First-principles data

CuI co-doped with 10^15.1 cm⁻³ Li and 10^15 cm⁻³ Cd and grown at 200 °C with an anion share of 0.85 / VASP (PBEsol with hybrid band edges) / log10 hole carrier concentration (cm-3) 18.79 / thermal ionisation energy of the acceptor 0.150 eV / solid solubility as log10(atoms/cm³) 21.17 / chemical potential excess over saturation -0.396 eV